First-principles data

formula	space group	system	theory	remark	result
Ta2N (tantalum heminitride)	P-31m, no. 162	vacancy-assisted rhodium migration, on Ta's site, paired with a vacancy of Ta	r2SCAN meta-GGA	-	Bader charge of Rh (in the lowest state) -0.33 e; magnetic moment of Rh (in the lowest state) 0 μB; relaxation volume (in the lowest state) -5.8 Å³; shortest Rh-N distance (in the lowest state) 2.08 Å
NiSi2 (nickel disilicide)	Fm-3m, no. 225	migration of the rhodium interstitial	r2SCAN meta-GGA	-	Bader charge of Rh (in the lowest state) -1.51 e; magnetic moment of Rh (in the lowest state) 0 μB; relaxation volume (in the lowest state) 11.3 Å³; shortest Rh-Si distance (in the lowest state) 2.41 Å; shortest Rh-Ni distance (in the lowest state) 2.77 Å
interstitial Rh in amorphous TiO2	-	charge +1, mean over cells' lowest sites	r2SCAN meta-GGA	a learned potential made the glass	Bader charge of Rh 0.69 e; net spin moment 0.0 μB
an extra Rh atom in hydrogenated amorphous silicon carbonitride (SiCN:H) with 21% H	-	charge 0, mean over cells' lowest sites	r2SCAN meta-GGA	the glass is a bond-switching model; the guest binds to a flaw of the glass in some cells	Bader charge of Rh -0.51 e; net spin moment 1 μB
an extra Rh atom in amorphous MgAl2O4	-	charge +1, mean over cells' lowest sites	r2SCAN meta-GGA	a learned potential made the glass	Bader charge of Rh 0.53 e; net spin moment 2 μB
NbC	Fm-3m	Rh migration by the vacancy mechanism, on C's site, paired with a vacancy of C	r2SCAN meta-GGA	-	Bader charge of Rh (at the transition state) -0.98 e; magnetic moment of Rh (at the transition state) 0 μB; relaxation volume (at the transition state) 16.7 Å³; shortest Rh-C distance (at the transition state) 2.06 Å; shortest Rh-Nb distance (at the transition state) 2.44 Å
Ir (iridium)	Fm-3m, no. 225	cleavage along a (111) plane doped with Rh at Ir sites, 3.91 Rh per nm² or 1 per 4 primitive cells of the plane, neutral cell, cut between atomic planes 2.22 Å apart, with Rh in the crystal before cleaving	r2SCAN meta-GGA	-	Bader charge of Rh 0.13 e; shortest Rh-Ir distance 2.72 Å
beta-trisilicon tetranitride	-	interstitial rhodium atom (Rh_i), charge -3, atom: Rh with 4 Si at 2.32 to 2.46 Å and 7 N at 2.60 to 2.94 Å, part of the defect	r2SCAN meta-GGA	metastable, as the same atoms form a lower defect	Bader charge of Rh (ground state) -1.23 e
interstitial Rh in amorphous La2O3	-	charge +1, mean over cells	r2SCAN meta-GGA	a learned potential made the glass	Bader charge of Rh (at the transition state of migration) 0.43 e; net spin moment (at the transition state of migration) 0.0 μB; distance from Rh to its nearest atom (at the transition state of migration) 2.00 Å; strain energy of the glass (at the transition state of migration) 1.07 eV